SevenNet-0 (machine-learned potential) run on InGa4Al3Sb6As2 [Pm], neutral Sb vacancy (site 6 of 6), 32-atom cell, from the pure elements finished: formation energy = 2.2 eV
GGA-PBE run on CoIrSi₂ [P2₁], neutral Si_Co, 32-atom simulation cell, with respect to the elemental phases finished: formation energy = 3.5 eV
GGA-PBEsol run on rock salt SrS, neutral Hᵢ, 32-site supercell, μ_S at the S-rich limit (remark: doubtful: it includes the strain energy of another functional's geometry) finished: formation energy = 1.7 eV
r²SCAN run on ordered Sc₀.₅Al₀.₅N [Pna2₁], neutral V_N (site 1 of 2), 32-atom simulation cell, with respect to the elemental phases finished: formation energy = 4.9 eV
GGA-PBEsol run on Fe₂B [I4/mcm], neutral V_Fe, 24-site supercell, μ_Fe at the Fe-rich limit finished: formation energy = 2.3 eV
DFT-LDA run on ordered In₀.₅Ga₀.₅S₀.₅Se₀.₅ [P6̄m2], neutral V_S, 32-atom simulation cell, with respect to the elemental phases (remark: doubtful: it includes the strain energy of another functional's geometry) finished: formation energy = 2.4 eV
SevenNet-0 (machine-learned potential) run on BiSbSeTe2, neutral Sb vacancy (next to 2 Se and 4 Te) in a sheet, 20-atom cell, from the pure elements finished: formation energy = 1.2 eV
GGA-PBE run on InAlTe2 [R-3m], neutral In-on-Al antisite, 28-atom cell, from the pure elements finished: formation energy = 0.2 eV
DFT-LDA run on CSi₅ [P3m1], neutral V_Si (site 1 of 5), 24-site supercell, μ_Si at the Si-rich limit (remark: doubtful: it includes the strain energy of another functional's geometry) finished: formation energy = 2.3 eV
GGA-PBE run on Si2GeSn [R3m], neutral Sn-on-Ge antisite, 52-atom cell, from the pure elements finished: formation energy = 0.1 eV
RPBE run on Al₃NO₃ [R3̄m], neutral Nᵢ, 28-atom simulation cell, with respect to the elemental phases (remark: doubtful: it includes the strain energy of another functional's geometry) finished: formation energy = 6.4 eV
PET-OMat-S (machine-learned potential) run on IrO2 [P42/mnm], neutral B interstitial, 24-atom cell, Ir-rich finished: formation energy = 0.0 eV
vdW-DF-cx run on ordered WSe₀.₂₅Te₁.₇₅ [Cm], neutral Oᵢ, 24-atom simulation cell, with respect to the elemental phases (remark: doubtful: it includes the strain energy of another functional's geometry) finished: formation energy = -1.3 eV
r²SCAN run on WMoCSi [P3m1], neutral C vacancy, 36-atom cell, from the pure elements finished: formation energy = 1.8 eV
GGA-PBE run on ordered W₀.₅Mo₀.₅SeTe [P6̄m2], neutral V_W, 24-atom simulation cell, with respect to the elemental phases (remark: doubtful: it includes the strain energy of another functional's geometry) finished: formation energy = 4.3 eV
GGA-PBE run on ordered CdS₀.₂₅Se₀.₂₅Te₀.₅ [P3m1], neutral V_Se, 32-atom simulation cell, with respect to the elemental phases finished: formation energy = 2.6 eV
PBEsol+D3 run on AlGaS₃ [C2/m], neutral V_S (next to 3 Al and 1 Ga), 30-atom simulation cell, with respect to the elemental phases (remark: doubtful: it includes the strain energy of another functional's geometry) finished: formation energy = 3.1 eV
GGA-PBEsol run on hexagonal close-packed Al, neutral Hᵢ, 36-atom simulation cell, with respect to the elemental phases finished: formation energy = 0.6 eV
GGA-PBEsol run on ordered Mg₀.₅Zn₀.₅S₀.₇₅Se₀.₂₅ [P3m1], neutral V_S (next to 1 Mg and 3 Zn), 32-atom simulation cell, with respect to the elemental phases finished: formation energy = 3.9 eV
r²SCAN run on MoTi₃Si₈ [Imm2], neutral Mo_Ti (site 2 of 2), 36-atom simulation cell, with respect to the elemental phases (remark: doubtful: it includes the strain energy of another functional's geometry) finished: formation energy = 1.5 eV
DFT-LDA run on Pb₃Se₂Te [Immm], neutral V_Pb (site 2 of 2), 30-atom simulation cell, with respect to the elemental phases (remark: doubtful: it includes the strain energy of another functional's geometry) finished: formation energy = 2.1 eV
PET-OMat-S (machine-learned potential) run on Al6N5P [P3m1], neutral H interstitial, 36-atom cell, from the pure elements finished: formation energy = 1.1 eV
rev-vdW-DF2 run on ordered W₀.₅Mo₀.₅Se₁.₅Te₀.₅ [P3m1], neutral Se_W, 24-atom simulation cell, with respect to the elemental phases finished: formation energy = 3.5 eV
rSCAN run on Al₂CuRh [P4/mmm], neutral Rh_Cu, 32-atom simulation cell, with respect to the elemental phases (remark: doubtful: it includes the strain energy of another functional's geometry) finished: formation energy = -1.8 eV
rev-vdW-DF2 run on Ga2TeSe [P3m1], neutral Ga vacancy (site 5 of 8), 48-atom cell, from the pure elements (remark: doubtful: it includes the strain energy of another functional's geometry) finished: formation energy = 2.0 eV
GGA-PBEsol run on ZrTi3O8 [Cm], neutral O vacancy (site 2 of 8), 36-atom cell, from the pure elements finished: formation energy = 5.7 eV
PET-OMAD-S (machine-learned potential) run on Ti8Si7Ge [P2/m], neutral Ge-on-Si antisite (site 2 of 5), 32-atom cell, from the pure elements (remark: doubtful) finished: formation energy = 0.2 eV
GGA-PBEsol run on TaSi₂ [P3₁12], neutral Hᵢ, 27-site supercell, μ_Ta at the Ta-rich limit finished: formation energy = 0.8 eV
PBE+D3(BJ) run on NbMoS2Se2 [P-6m2], neutral Mo-on-Nb antisite, 24-atom cell, from the pure elements finished: formation energy = 0.5 eV
r²SCAN run on HfTiC2 [R-3m], neutral Hf-on-Ti antisite, 28-atom cell, from the pure elements finished: formation energy = -0.2 eV
PET-OMAD-S (machine-learned potential) run on Ta₂ZrC₃ [Pmmm], neutral V_C (site 4 of 4), 24-atom simulation cell, with respect to the elemental phases finished: formation energy = 0.7 eV
DFT-LDA run on calcite CaCO₃ [R3̄c], neutral V_C, 30-atom simulation cell, with respect to the elemental phases (remark: doubtful: it includes the strain energy of another functional's geometry) finished: formation energy = 7.0 eV